Relaxed structures from a DFT study of these cases:
- N on Si's site with added H near the interface of Si2N2O on Si(001)
- N on Si's site near the interface of Si2N2O on Si(001)

They can include metastable forms and reference structures, such as a clean host or a free molecule. Learned potentials proposed many of the starting structures, and made any amorphous part.

A periodic cell (H8N51O25Si160, charge -1), relaxed in r2SCAN:
244
Lattice="11.5491 0 0 0 11.5491 0 -0.0578 0.2343 28.0609" pbc="T T T"
O 7.352 7.492 0.098
N 11.322 0.234 0.164
N 3.496 3.329 0.366
Si 9.492 3.911 0.72
Si 6.535 11.484 0.666
Si 1.378 0.332 0.889
Si 5.097 3.694 0.928
Si 5.889 7.63 0.865
Si 1.365 7.764 0.916
Si 9.697 0.091 0.98
Si 10.478 7.794 1.001
Si 2.068 4.016 1.146
Si 5.813 1.798 2.108
Si 9.624 5.855 2.09
Si 5.964 9.636 2.105
Si 1.893 9.8 2.052
Si 9.525 2.05 2.249
Si 5.588 5.702 2.189
Si 9.756 9.663 2.253
Si 1.67 2.073 2.417
Si 1.924 5.97 2.372
Si 3.898 9.731 3.392
Si 3.807 1.89 3.491
Si 7.647 5.786 3.457
Si 7.627 1.961 3.596
Si 11.476 5.746 3.606
Si 7.791 9.589 3.582
Si 0.084 9.72 3.633
Si 11.357 2.011 3.748
Si 3.829 5.903 3.698
Si 3.836 3.851 4.878
Si 7.674 3.904 4.907
Si 7.694 7.667 4.931
Si 11.527 7.725 4.935
Si 3.869 7.862 4.933
Si 3.829 11.567 4.897
Si 7.704 11.552 4.924
Si 11.507 0.046 5.029
Si 11.477 3.914 5.058
Si 1.929 3.851 6.281
Si 5.747 3.894 6.261
Si 1.919 7.736 6.285
Si 9.608 7.681 6.342
Si 5.779 7.753 6.314
Si 1.925 11.581 6.309
Si 5.762 11.57 6.269
Si 9.545 3.888 6.353
Si 9.578 11.554 6.363
Si 5.766 1.967 7.626
Si 1.937 5.774 7.632
Si 1.925 1.955 7.669
Si 9.586 1.957 7.7
Si 5.745 5.79 7.659
Si 1.894 9.649 7.663
Si 9.583 9.623 7.707
Si 5.773 9.674 7.671
Si 9.59 5.754 7.752
Si -0.008 1.954 9.03
Si 3.852 1.968 9.009
Si 7.655 1.957 9.045
Si 0.032 5.707 9.042
Si 3.827 5.761 9.023
Si -0.013 9.636 9.046
Si 3.833 9.643 9.01
Si 7.636 5.736 9.09
Si 7.664 9.652 9.074
Si 0.006 7.655 10.337
Si 3.827 7.692 10.341
Si 3.843 11.592 10.345
Si 3.825 3.853 10.432
Si 7.643 7.69 10.383
Si -0.003 11.596 10.392
Si 7.68 11.606 10.416
Si 0.049 3.802 10.503
Si 7.624 3.8 10.518
Si 1.946 0.098 11.73
Si 5.717 7.611 11.726
Si 1.916 7.665 11.701
Si 9.617 7.678 11.657
Si 5.733 11.568 11.742
Si 9.621 3.84 11.813
Si 9.624 11.629 11.752
Si 5.649 3.736 11.912
Si 1.998 3.77 11.938
Si 1.905 9.662 12.926
Si 5.693 9.58 12.964
Si 9.628 9.62 12.954
Si 9.577 5.824 13.098
Si 9.676 1.945 13.23
Si 5.703 5.725 13.174
Si 1.959 5.805 13.157
Si 5.436 1.76 13.327
Si 2.255 1.802 13.393
N 3.86 1.348 14.168
Si 7.661 9.518 14.201
Si 3.767 9.643 14.302
Si 0.01 9.808 14.273
Si 11.512 5.961 14.411
Si 7.63 1.912 14.54
Si 7.661 5.751 14.494
Si 3.838 5.739 14.615
Si 0.13 2.022 14.721
Si 3.801 11.612 15.543
Si 7.677 11.355 15.584
Si 7.582 7.747 15.746
Si 3.77 7.796 15.706
Si -0.012 7.995 15.673
Si 7.771 3.87 15.929
Si 0.07 4.184 15.893
Si 11.444 11.488 15.936
Si 3.718 3.962 16.155
Si 5.777 10.817 16.788
Si 9.555 8.22 16.902
Si 5.614 8.238 17.047
Si 1.874 7.931 17.081
Si 5.808 3.751 17.226
Si 9.374 11.122 17.16
Si 1.871 11.215 17.174
Si 9.745 4.404 17.306
Si 1.873 4.736 17.361
N 1.978 9.549 17.94
O 9.297 1.02 17.986
N 9.104 9.596 18.046
N 1.683 6.403 18.056
N 6.06 2.261 18.273
H 10.082 3.359 18.299
O 5.311 7.347 18.442
N 1.972 0.741 18.55
O 1.499 3.614 18.547
Si 9.765 6.588 18.465
N 6.313 4.76 18.633
Si 6.135 0.562 18.681
N 8.258 7.17 19.099
Si 1.748 2.276 19.399
Si 5.496 6.039 19.413
Si 8.847 1.496 19.459
Si 6.64 3.327 19.495
Si 8.294 8.868 19.464
Si 1.67 9.528 19.644
N 4.856 11.253 19.576
Si 3.324 0.404 19.684
Si 1.106 6.622 19.688
N 11.003 7.08 19.657
N 7.491 0.515 19.842
H 7.915 6.692 19.926
O 6.813 9.42 19.914
N 3.381 2.103 19.975
N 8.24 3.053 19.954
N 4.104 5.198 20.003
O 0.081 9.694 19.975
N 2.101 7.985 20.336
O 10.117 1.21 20.432
N 2.505 10.707 20.588
Si 4.123 3.471 20.66
Si 10.845 8.455 20.699
Si 5.509 10.056 20.718
N 1.328 5.381 20.8
O 6.262 6.528 20.832
N 0.811 2.53 20.931
O 5.716 3.186 20.851
N 9.225 8.837 20.931
Si 2.992 5.526 21.242
N 4.722 8.644 21.429
Si 7.49 0.378 21.559
Si 10.846 2.109 21.573
Si 8.431 3.305 21.663
O 10.043 3.536 21.779
Si 1.335 3.951 21.772
Si 3.07 8.184 21.799
N 3.052 3.93 21.873
N 6.023 11.178 21.965
H 7.698 4.48 22.111
Si 5.9 7.501 22.101
O -0.027 8.26 22.173
Si 2.415 10.831 22.263
N 8.705 11.019 22.324
N 8.031 1.811 22.472
N 3.049 6.637 22.519
Si 8.678 9.335 22.467
O 3.608 0.225 22.718
N 7.163 8.52 22.745
O 1.066 11.459 22.842
N 2.587 9.313 22.98
Si 5.133 0.359 23.201
N 10.744 1.462 23.203
Si 9.127 0.756 23.392
N 5.171 2.068 23.384
H 6.044 2.577 23.385
N 0.804 4.296 23.436
N 5.375 6.426 23.464
H 6.777 8.876 23.621
Si 11.096 8.112 23.73
Si 0.801 1.125 23.881
O 7.939 6.091 23.858
N 10.53 6.532 23.928
N 9.726 9.159 23.905
N 2.196 2.156 23.957
Si 3.768 6.012 23.984
Si 3.872 2.637 24.294
N 3.495 4.347 24.441
Si 11.314 5.134 24.422
Si 6.519 5.998 24.607
Si 2.191 9.399 24.636
Si 1.889 3.709 24.662
Si 9.205 5.976 24.811
N 0.877 8.249 24.835
N 5.403 11.379 24.799
N 8.516 11.598 24.894
N 9.866 4.385 25.012
H 1.774 10.73 24.962
H 5.213 10.431 25.097
O 6.545 4.499 25.23
Si 9.199 10.066 25.268
O 0.554 0.755 25.446
N 3.2 6.812 25.41
O 3.452 9.324 25.736
O 6.429 7.141 25.774
N 0.657 5.567 25.881
Si 1.503 7.016 25.871
N 4.119 2.091 25.965
Si 5.41 0.988 26.061
N 6.854 1.973 26.145
O 8.075 9.221 26.108
O 8.913 6.715 26.232
N 9.783 1.764 26.328
N 1.631 3.271 26.332
O 10.408 10.516 26.272
Si 8.249 1 26.363
Si 9.753 3.461 26.439
Si 10.97 0.503 26.538
Si 6.867 3.642 26.596
Si 7.697 7.733 26.599
Si 3.544 7.97 26.649
Si 2.932 2.444 27.139
Si 0.792 4.444 27.258
N 8.362 3.905 27.363
N 1.981 7.699 27.392
O 5.444 11.661 27.448
O 5.77 4.238 27.582
H 10.024 8.171 27.648
N 10.782 4 27.692
O 4.708 8.035 27.735
O 2.392 1.021 27.778
N 8.136 0.291 27.997

A periodic cell (H8N51O25Si160, net moment 1 μB), relaxed in r2SCAN:
244
Lattice="11.5491 0 0 0 11.5491 0 -0.0578 0.2343 28.0609" pbc="T T T"
O 7.357 7.469 0.118
N 11.325 0.23 0.177
N 3.501 3.33 0.354
Si 9.488 3.912 0.713
Si 6.536 11.482 0.68
Si 1.38 0.334 0.9
Si 5.099 3.7 0.913
Si 5.889 7.632 0.869
Si 1.365 7.774 0.906
Si 9.697 0.103 0.988
Si 10.48 7.817 0.973
Si 2.078 4.026 1.133
Si 9.623 5.879 2.049
Si 1.901 9.812 2.037
Si 5.819 1.819 2.1
Si 5.965 9.645 2.101
Si 9.526 2.073 2.244
Si 5.582 5.71 2.171
Si 9.759 9.678 2.24
Si 1.93 5.987 2.347
Si 1.673 2.097 2.409
Si 7.646 5.826 3.408
Si 3.902 9.767 3.371
Si 3.812 1.934 3.475
Si 7.63 2.01 3.583
Si 11.478 5.784 3.558
Si 7.797 9.627 3.561
Si 0.091 9.756 3.605
Si 11.358 2.063 3.733
Si 3.83 5.94 3.674
Si 7.712 0.05 4.89
Si 3.837 0.061 4.868
Si 3.84 3.902 4.855
Si 7.68 3.972 4.871
Si 7.697 7.7 4.882
Si 11.538 7.761 4.882
Si 3.875 7.903 4.898
Si 11.514 0.093 4.99
Si 11.483 3.981 5.022
Si 5.773 0.081 6.228
Si 1.931 3.928 6.246
Si 5.757 3.971 6.224
Si 1.921 7.792 6.234
Si 1.928 0.093 6.265
Si 9.587 0.076 6.316
Si 9.552 4.001 6.306
Si 9.617 7.731 6.265
Si 5.791 7.81 6.263
Si 1.926 2.027 7.608
Si 5.784 2.041 7.566
Si 9.596 2.067 7.604
Si 1.939 5.855 7.597
Si 5.761 5.87 7.622
Si 1.895 9.707 7.601
Si 5.79 9.732 7.612
Si 9.593 9.663 7.609
Si 9.603 5.864 7.727
Si 3.861 2.061 8.927
Si 11.529 2.064 8.941
Si 3.841 9.717 8.929
Si 7.69 2.076 8.955
Si 0.047 5.828 9.024
Si 3.836 5.872 8.971
Si 7.7 9.71 8.983
Si 11.522 9.687 8.956
Si 7.647 5.859 9.061
Si 3.855 0.127 10.229
Si 7.791 0.142 10.245
Si 11.463 0.121 10.222
Si 3.837 3.959 10.338
Si 0.041 7.778 10.345
Si 3.839 7.803 10.3
Si 0.043 3.901 10.434
Si 7.655 3.911 10.447
Si 7.647 7.814 10.377
Si 5.857 0.141 11.485
Si 1.847 0.195 11.473
Si 9.632 7.753 11.639
Si 9.639 0.124 11.698
Si 5.698 7.824 11.72
Si 1.978 7.868 11.718
Si 2.004 3.933 11.824
Si 5.669 3.923 11.799
Si 9.633 3.888 11.768
Si 9.649 9.681 12.945
Si 1.959 9.934 12.901
Si 5.719 9.863 12.905
Si 5.506 1.879 13.027
Si 9.594 5.864 13.045
Si 2.203 1.886 13.082
Si 1.956 5.95 13.111
Si 5.727 5.896 13.119
Si 9.679 1.977 13.187
N 3.864 1.279 13.532
Si 3.849 11.025 13.852
Si 7.663 9.58 14.181
Si 0.055 9.868 14.258
Si 7.683 5.783 14.438
Si 11.516 5.999 14.377
Si 7.599 1.913 14.472
Si 3.851 6.092 14.538
Si 0.161 2.022 14.641
Si 0.011 8.015 15.636
Si 7.65 11.369 15.605
Si 7.615 7.749 15.699
Si 0.061 4.178 15.825
Si 7.788 3.875 15.857
Si 3.767 8.068 15.9
Si 11.464 11.511 15.933
Si 3.775 10.515 16.049
Si 3.85 4.439 16.254
Si 9.579 8.239 16.89
Si 5.942 10.566 16.977
Si 5.732 8.107 17.144
Si 1.802 7.856 17.163
Si 9.378 11.128 17.162
Si 5.91 3.691 17.252
Si 9.745 4.407 17.261
Si 1.777 11 17.3
Si 1.784 4.699 17.377
O 9.294 1.006 18.011
N 1.602 6.32 18.094
N 1.721 9.394 18.079
N 9.118 9.597 18.057
H 10.052 3.346 18.244
N 6.073 2.177 18.26
Si 9.776 6.585 18.445
O 1.521 3.495 18.487
O 5.372 7.21 18.498
N 1.97 0.638 18.566
Si 6.145 0.474 18.736
N 6.346 4.664 18.674
N 8.257 7.159 19.057
Si 1.74 2.186 19.405
Si 8.854 1.432 19.498
Si 6.648 3.218 19.524
Si 5.532 5.929 19.487
Si 8.296 8.844 19.482
N 4.849 11.182 19.617
Si 3.311 0.315 19.714
Si 1.074 6.554 19.746
N 10.981 7.035 19.688
Si 1.579 9.442 19.773
N 7.492 0.462 19.883
H 7.912 6.669 19.878
N 3.372 2.022 19.974
N 8.252 2.987 19.979
N 4.123 5.104 20.037
O 6.813 9.368 19.953
O 0.017 9.669 20.156
N 2.067 7.902 20.4
O 10.124 1.127 20.457
N 2.489 10.629 20.624
Si 4.118 3.374 20.688
N 1.332 5.285 20.807
Si 10.797 8.374 20.777
Si 5.507 9.986 20.764
N 0.807 2.457 20.928
O 5.711 3.069 20.861
O 6.301 6.445 20.883
N 9.177 8.744 20.977
Si 2.994 5.44 21.268
N 4.719 8.561 21.447
Si 7.488 0.319 21.602
Si 10.85 2.033 21.593
Si 8.441 3.245 21.693
O 10.054 3.466 21.789
Si 1.331 3.866 21.794
Si 3.066 8.105 21.839
N 3.047 3.842 21.893
N 6.021 11.118 21.999
H 7.705 4.422 22.133
Si 5.904 7.435 22.139
O -0.047 8.149 22.223
Si 2.415 10.765 22.3
N 8.708 10.959 22.349
N 8.036 1.753 22.499
N 3.045 6.553 22.541
Si 8.657 9.278 22.514
O 3.607 11.717 22.731
N 7.138 8.478 22.792
O 1.066 11.397 22.871
N 2.588 9.246 23.009
Si 5.128 0.308 23.23
N 10.749 1.401 23.223
Si 9.133 0.698 23.419
N 5.165 2.02 23.394
H 6.044 2.518 23.43
N 0.793 4.231 23.445
N 5.371 6.371 23.489
H 6.735 8.843 23.656
Si 11.082 8.057 23.781
Si 0.805 1.067 23.906
O 7.939 6.053 23.879
N 9.719 9.11 23.939
N 2.194 2.103 23.97
Si 3.768 5.953 24.013
N 10.521 6.481 23.962
Si 3.868 2.589 24.311
Si 11.307 5.08 24.43
N 3.486 4.295 24.455
Si 6.52 5.95 24.627
Si 1.88 3.656 24.678
Si 2.184 9.351 24.663
Si 9.199 5.922 24.841
N 5.396 11.335 24.826
N 0.87 8.207 24.869
N 8.51 11.551 24.915
N 9.862 4.33 25.02
H 1.772 10.685 24.977
H 5.19 10.393 25.133
O 6.546 4.441 25.219
Si 9.194 10.022 25.301
N 3.205 6.77 25.425
O 0.56 0.702 25.468
O 3.456 9.287 25.743
O 6.428 7.083 25.801
N 0.668 5.517 25.877
Si 1.509 6.969 25.888
N 4.121 2.059 25.977
Si 5.407 0.954 26.079
N 6.851 1.937 26.149
O 8.064 9.176 26.125
N 9.783 1.723 26.328
N 1.621 3.22 26.344
O 8.911 6.665 26.259
O 10.402 10.479 26.3
Si 8.247 0.967 26.375
Si 9.753 3.415 26.449
Si 10.969 0.467 26.555
Si 6.867 3.605 26.598
Si 7.695 7.687 26.619
Si 3.55 7.937 26.658
Si 2.937 2.422 27.15
Si 0.789 4.406 27.26
N 8.36 3.868 27.365
N 1.99 7.667 27.398
O 5.439 11.641 27.469
O 5.775 4.236 27.568
H 10.029 8.2 27.62
N 10.78 3.969 27.695
O 4.718 8.034 27.735
O 2.409 1.002 27.798
N 8.135 0.281 28.011

A periodic cell (H8N51O25Si160, net moment 1 μB), relaxed in r2SCAN:
244
Lattice="11.5491 0 0 0 11.5491 0 -0.0578 0.2343 28.0609" pbc="T T T"
O 7.356 7.473 0.098
N 11.331 0.231 0.167
N 3.501 3.339 0.365
Si 9.497 3.915 0.726
Si 6.542 11.485 0.669
Si 1.386 0.337 0.893
Si 5.103 3.701 0.928
Si 5.894 7.631 0.863
Si 1.373 7.772 0.91
Si 9.705 0.099 0.986
Si 10.484 7.808 1.002
Si 2.075 4.03 1.149
Si 1.912 9.813 2.04
Si 5.818 1.808 2.107
Si 9.632 5.873 2.1
Si 5.974 9.644 2.1
Si 5.59 5.714 2.191
Si 9.532 2.061 2.256
Si 9.767 9.678 2.26
Si 1.676 2.087 2.419
Si 1.932 5.994 2.381
Si 3.913 9.762 3.385
Si 3.815 1.917 3.493
Si 7.644 5.819 3.46
Si 7.627 1.984 3.595
Si 11.486 5.799 3.627
Si 7.795 9.617 3.58
Si 0.11 9.759 3.618
Si 3.842 5.938 3.708
Si 11.366 2.044 3.753
Si 3.845 0.046 4.898
Si 3.849 3.882 4.878
Si 7.673 3.933 4.9
Si 7.687 7.708 4.935
Si 3.889 7.91 4.936
Si 7.703 11.58 4.924
Si 11.524 0.073 5.027
Si -0.006 7.802 4.95
Si 11.498 3.952 5.056
Si 1.943 0.058 6.308
Si 5.769 0.065 6.285
Si 1.952 3.876 6.286
Si 5.754 3.932 6.27
Si 9.553 3.955 6.324
Si 1.949 7.789 6.295
Si 5.785 7.833 6.346
Si 9.6 7.792 6.331
Si 9.585 11.596 6.346
Si 5.789 2.007 7.646
Si 9.623 2.014 7.641
Si 1.972 5.813 7.616
Si 5.765 5.848 7.644
Si 1.97 1.97 7.673
Si 9.641 5.857 7.678
Si 1.913 9.697 7.688
Si 5.756 9.76 7.742
Si 9.497 9.719 7.758
Si 0.01 1.976 8.985
Si 7.726 2.089 8.999
Si 0.058 5.732 8.996
Si 3.854 5.786 9.019
Si 7.708 5.945 8.991
Si 11.501 9.626 8.988
Si 3.881 1.967 9.054
Si 3.826 9.717 9.106
Si 7.582 9.887 9.237
Si 7.804 4.019 10.328
Si -0.016 7.662 10.304
Si 3.81 7.71 10.341
Si 11.452 11.575 10.277
Si 0.125 3.821 10.447
Si 3.894 3.868 10.422
Si 7.622 7.83 10.395
Si 3.763 0.106 10.507
Si 7.642 0.416 10.631
Si 9.608 7.71 11.64
Si 9.667 0.119 11.746
Si 5.894 3.843 11.666
Si 1.885 7.625 11.672
Si 5.685 7.7 11.731
Si 1.745 11.56 11.65
Si 9.717 3.878 11.763
Si 2.046 3.695 11.914
Si 6.487 1.694 12.483
Si 4.721 0.274 12.706
Si 1.837 9.595 12.917
Si 9.588 9.643 12.934
Si 1.932 5.741 13.103
Si 5.782 5.722 13.106
Si 9.609 5.838 13.064
Si 5.567 9.626 13.085
Si 9.908 1.97 13.199
Si 2.097 1.625 13.336
N 3.568 0.822 14.018
Si 7.622 9.527 14.191
Si 11.507 9.771 14.272
Si 7.901 1.881 14.414
Si -0.026 5.942 14.4
Si 3.645 9.37 14.374
Si 3.859 5.649 14.475
Si 7.698 5.755 14.462
Si 0.182 1.98 14.758
Si 3.649 11.354 15.558
Si 7.656 11.366 15.557
Si 7.59 7.733 15.721
Si -0.028 7.96 15.673
Si 7.811 3.836 15.838
Si 3.745 7.583 15.78
Si 0.054 4.154 15.872
Si 11.402 11.437 15.941
Si 3.787 4.113 16.234
Si 5.739 10.775 16.748
Si 9.545 8.186 16.908
Si 5.621 8.17 17.034
Si 1.834 7.842 17.102
Si 5.901 3.644 17.211
Si 1.805 11.112 17.195
Si 9.332 11.092 17.154
Si 9.736 4.372 17.291
Si 1.789 4.685 17.389
N 1.953 9.456 17.948
O 9.287 0.986 17.983
N 9.081 9.563 18.039
N 1.628 6.322 18.079
N 6.085 2.186 18.249
H 10.059 3.308 18.264
O 5.329 7.275 18.43
N 1.958 0.665 18.544
O 1.481 3.518 18.521
Si 9.754 6.554 18.473
N 6.314 4.684 18.605
Si 6.137 0.479 18.672
N 8.246 7.13 19.1
Si 1.73 2.196 19.408
Si 5.502 5.971 19.406
Si 8.844 1.441 19.464
Si 6.641 3.254 19.492
Si 8.283 8.831 19.467
N 4.853 11.19 19.565
Si 3.319 0.335 19.674
Si 1.08 6.561 19.722
N 10.983 7.029 19.676
Si 1.66 9.459 19.657
N 7.487 0.458 19.838
N 8.241 3.001 19.949
H 7.908 6.659 19.935
O 6.799 9.372 19.907
N 3.373 2.039 19.953
N 4.102 5.129 19.983
O 0.07 9.642 19.97
N 2.089 7.919 20.343
O 10.118 1.154 20.428
N 2.504 10.642 20.584
Si 4.114 3.402 20.65
Si 10.83 8.416 20.71
Si 5.501 10.003 20.725
O 5.708 3.114 20.83
N 1.328 5.309 20.802
O 6.257 6.461 20.825
N 0.81 2.468 20.934
N 9.213 8.803 20.931
Si 2.995 5.464 21.237
N 4.718 8.584 21.418
Si 7.481 0.331 21.563
Si 10.841 2.052 21.576
Si 8.432 3.261 21.662
O 10.045 3.485 21.766
Si 1.337 3.886 21.787
Si 3.068 8.128 21.803
N 3.056 3.867 21.866
N 6.011 11.135 21.963
H 7.698 4.441 22.099
Si 5.898 7.445 22.097
O -0.034 8.235 22.178
Si 2.413 10.783 22.262
N 8.695 10.978 22.331
N 8.026 1.768 22.464
N 3.052 6.578 22.511
Si 8.67 9.295 22.477
N 7.156 8.474 22.736
O 3.603 11.736 22.703
O 1.065 11.422 22.833
N 2.591 9.266 22.977
Si 5.125 0.325 23.202
N 10.74 1.416 23.203
Si 9.121 0.718 23.397
N 5.163 2.037 23.373
H 6.042 2.534 23.406
N 0.799 4.251 23.437
N 5.376 6.385 23.462
H 6.773 8.807 23.622
Si 11.093 8.086 23.74
Si 0.803 1.083 23.883
O 7.943 6.062 23.857
N 10.534 6.504 23.923
N 9.719 9.129 23.913
N 2.194 2.12 23.959
Si 3.77 5.973 23.989
Si 3.87 2.605 24.296
N 3.489 4.313 24.436
Si 11.316 5.106 24.42
Si 6.524 5.97 24.609
Si 2.198 9.369 24.635
Si 1.885 3.673 24.67
Si 9.209 5.952 24.813
N 0.877 8.228 24.838
N 5.399 11.359 24.801
H 1.793 10.708 24.941
N 8.513 11.576 24.901
N 9.869 4.361 25.015
H 5.228 10.41 25.106
O 6.548 4.472 25.229
Si 9.197 10.043 25.278
O 0.558 0.717 25.447
N 3.205 6.789 25.405
O 3.458 9.3 25.731
O 6.433 7.118 25.769
N 0.665 5.542 25.872
Si 1.507 6.994 25.871
N 4.125 2.077 25.967
Si 5.415 0.972 26.063
N 6.859 1.958 26.144
O 8.068 9.202 26.11
O 8.919 6.699 26.229
N 9.791 1.748 26.325
N 1.631 3.248 26.341
O 10.404 10.497 26.281
Si 8.255 0.988 26.367
Si 9.758 3.443 26.447
Si 10.973 0.483 26.543
Si 6.872 3.626 26.602
Si 7.698 7.711 26.6
Si 3.551 7.949 26.646
Si 2.943 2.44 27.147
Si 0.796 4.432 27.26
N 8.367 3.89 27.37
N 1.988 7.679 27.389
O 5.452 11.649 27.45
O 5.778 4.237 27.583
N 10.786 3.993 27.698
O 4.715 8.026 27.731
H 10.018 8.182 27.652
O 2.409 1.019 27.789
N 8.144 0.291 28.004

A periodic cell (H8N51O25Si160, net moment 1 μB), relaxed in r2SCAN:
244
Lattice="11.5491 0 0 0 11.5491 0 -0.0578 0.2343 28.0609" pbc="T T T"
O 7.354 7.48 0.097
N 11.323 0.229 0.165
N 3.496 3.325 0.365
Si 9.492 3.906 0.716
Si 6.537 11.477 0.666
Si 1.379 0.326 0.889
Si 5.098 3.69 0.924
Si 5.89 7.623 0.863
Si 1.365 7.758 0.912
Si 9.698 0.087 0.98
Si 10.478 7.79 0.996
Si 2.069 4.012 1.144
Si 1.893 9.794 2.049
Si 5.813 1.794 2.103
Si 9.624 5.852 2.085
Si 5.965 9.63 2.103
Si 9.525 2.047 2.245
Si 5.588 5.697 2.187
Si 9.756 9.658 2.25
Si 1.67 2.069 2.414
Si 1.923 5.967 2.37
Si 3.898 9.727 3.386
Si 3.807 1.887 3.485
Si 7.647 5.784 3.452
Si 7.626 1.958 3.59
Si 11.473 5.744 3.603
Si 7.791 9.585 3.578
Si 0.084 9.715 3.628
Si 11.357 2.009 3.743
Si 3.829 5.9 3.694
Si 3.836 3.848 4.871
Si 7.674 3.901 4.901
Si 7.694 7.664 4.927
Si 11.525 7.723 4.932
Si 3.869 7.86 4.928
Si 7.703 11.55 4.917
Si 3.829 11.564 4.89
Si 11.507 0.044 5.021
Si 11.476 3.911 5.052
Si 1.929 3.849 6.273
Si 5.746 3.892 6.253
Si 9.543 3.885 6.346
Si 1.919 7.735 6.279
Si 9.606 7.683 6.34
Si 5.779 7.753 6.308
Si 1.924 11.579 6.3
Si 5.761 11.569 6.261
Si 9.578 11.554 6.353
Si 5.764 1.966 7.617
Si 1.936 5.772 7.622
Si 5.745 5.788 7.649
Si 1.924 1.953 7.659
Si 9.584 1.954 7.691
Si 9.588 5.752 7.743
Si 1.893 9.649 7.654
Si 9.581 9.629 7.702
Si 5.773 9.675 7.663
Si -0.009 1.952 9.019
Si 3.85 1.966 8.999
Si 7.653 1.956 9.036
Si 0.031 5.706 9.03
Si 3.826 5.759 9.011
Si -0.013 9.641 9.038
Si 3.832 9.644 9
Si 7.636 5.737 9.079
Si 7.661 9.664 9.069
Si 0.001 7.657 10.321
Si 3.827 7.692 10.326
Si 3.843 11.593 10.337
Si 3.824 3.852 10.419
Si 7.65 7.696 10.364
Si -0.005 11.599 10.387
Si 7.671 11.617 10.421
Si 0.044 3.8 10.488
Si 7.625 3.799 10.505
Si 9.617 7.682 11.646
Si 5.725 7.625 11.699
Si 1.912 7.671 11.678
Si 1.948 11.64 11.723
Si 9.622 11.628 11.745
Si 9.62 3.841 11.802
Si 5.718 11.577 11.752
Si 5.648 3.735 11.898
Si 1.994 3.763 11.92
Si 9.627 9.62 12.947
Si 1.899 9.656 12.92
Si 5.7 9.579 12.957
Si 5.737 5.734 13.132
Si 1.924 5.805 13.122
Si 9.577 5.825 13.084
Si 9.674 1.947 13.217
Si 5.426 1.779 13.345
Si 2.243 1.797 13.387
Si 7.664 9.517 14.196
N 3.844 1.434 14.256
Si 3.769 9.646 14.284
Si 0.006 9.808 14.267
Si 11.503 5.968 14.407
Si 7.633 1.903 14.533
Si 3.841 5.811 14.512
Si 7.667 5.759 14.486
Si 0.119 2.005 14.715
Si 7.678 11.349 15.584
Si 3.795 11.602 15.554
Si 7.584 7.75 15.742
Si 3.764 7.813 15.718
Si -0.024 7.998 15.668
Si 7.808 3.868 15.906
Si 0.048 4.176 15.875
Si 11.437 11.478 15.939
Si 3.811 4.252 16.254
Si 5.782 10.81 16.792
Si 9.551 8.217 16.908
Si 5.622 8.231 17.05
Si 1.853 7.931 17.078
Si 5.899 3.718 17.247
Si 9.37 11.118 17.165
Si 1.859 11.204 17.181
Si 9.75 4.404 17.32
Si 1.8 4.745 17.378
N 1.972 9.54 17.938
O 9.295 1.015 17.988
N 9.1 9.59 18.047
N 1.659 6.396 18.054
N 6.074 2.246 18.276
H 10.089 3.344 18.294
O 5.314 7.32 18.429
N 1.974 0.732 18.548
O 1.506 3.586 18.524
Si 9.767 6.588 18.474
N 6.329 4.742 18.639
Si 6.145 0.54 18.692
N 8.256 7.163 19.1
Si 1.747 2.26 19.409
Si 5.505 6.027 19.419
Si 8.855 1.482 19.468
Si 6.649 3.308 19.517
Si 8.293 8.862 19.47
Si 1.667 9.52 19.647
N 4.86 11.242 19.578
Si 3.328 0.391 19.687
Si 1.101 6.619 19.702
N 11.001 7.075 19.663
N 7.496 0.504 19.848
H 7.92 6.689 19.933
O 6.809 9.412 19.908
N 3.386 2.093 19.966
N 8.25 3.041 19.961
N 4.11 5.18 19.992
O 0.077 9.686 19.969
N 2.102 7.976 20.331
O 10.129 1.195 20.431
N 2.503 10.697 20.585
Si 4.125 3.456 20.665
Si 10.842 8.453 20.706
Si 5.512 10.046 20.727
N 1.335 5.364 20.789
O 6.267 6.517 20.832
N 0.815 2.522 20.928
O 5.718 3.17 20.857
N 9.222 8.832 20.933
Si 2.998 5.514 21.237
N 4.724 8.631 21.424
Si 7.494 0.368 21.57
Si 10.853 2.093 21.579
Si 8.443 3.296 21.674
O 10.055 3.524 21.776
Si 1.338 3.94 21.778
Si 3.073 8.174 21.8
N 3.055 3.92 21.87
N 6.026 11.17 21.967
H 7.707 4.473 22.112
Si 5.901 7.49 22.107
O -0.025 8.258 22.174
Si 2.417 10.822 22.264
N 8.711 11.01 22.327
N 8.038 1.802 22.476
N 3.053 6.625 22.511
Si 8.679 9.327 22.475
O 3.612 0.223 22.698
N 7.162 8.512 22.745
O 1.069 11.454 22.839
N 2.592 9.305 22.979
Si 5.132 0.353 23.203
N 10.749 1.452 23.206
Si 9.133 0.746 23.4
N 5.171 2.064 23.381
H 6.049 2.564 23.413
N 0.806 4.287 23.432
N 5.376 6.416 23.462
H 6.784 8.851 23.631
Si 11.097 8.104 23.734
Si 0.808 1.115 23.887
O 7.939 6.082 23.854
N 10.531 6.524 23.922
N 9.726 9.15 23.908
N 2.199 2.15 23.955
Si 3.77 6.003 23.985
Si 3.873 2.629 24.299
N 3.495 4.34 24.438
Si 11.314 5.126 24.418
Si 6.521 5.987 24.607
Si 2.194 9.391 24.637
Si 1.889 3.703 24.666
Si 9.206 5.967 24.808
N 0.88 8.241 24.833
N 5.397 11.371 24.798
N 8.516 11.589 24.896
N 9.868 4.376 25.006
H 1.778 10.724 24.954
H 5.212 10.422 25.096
O 6.545 4.487 25.225
Si 9.199 10.056 25.274
O 0.559 0.743 25.449
N 3.202 6.808 25.405
O 3.453 9.318 25.736
O 6.431 7.132 25.771
N 0.664 5.554 25.872
Si 1.506 7.007 25.869
N 4.121 2.085 25.966
Si 5.41 0.979 26.063
N 6.854 1.964 26.142
O 8.074 9.211 26.108
O 8.915 6.706 26.227
N 9.786 1.756 26.323
N 1.632 3.26 26.333
O 10.41 10.508 26.272
Si 8.251 0.994 26.365
Si 9.754 3.454 26.435
Si 10.972 0.495 26.539
Si 6.867 3.633 26.595
Si 7.698 7.723 26.599
Si 3.546 7.963 26.649
Si 2.933 2.437 27.141
Si 0.793 4.436 27.256
N 8.363 3.897 27.359
N 1.983 7.689 27.39
O 5.446 11.651 27.448
O 5.771 4.234 27.579
H 10.022 8.166 27.643
N 10.782 3.996 27.688
O 4.71 8.028 27.733
O 2.396 1.014 27.779
N 8.138 0.285 27.997
